Simulation summary

K3 S3 Sc1 (space group C2/m) / r2SCAN+rVV10 / electron mass (at 5° from a): 0.94 m_e / electron mass (at 5° from the normal to the ab plane): 6.0 m_e / electron mass (along b): 19 m_e